First-principles data

compound & case & functional & remark & E$_{seg}$ at the most stable site vs. the same site type in bulk MoSi$_2$ (negative if bound) [eV] \\
\hline
Mg substituting for Mo at the (112)[1-10] symmetric tilt grain boundary in C11b MoSi2 & 1.22 solute atoms per nm² & DFT-r2SCAN & not checked against measurements & -1.19 \\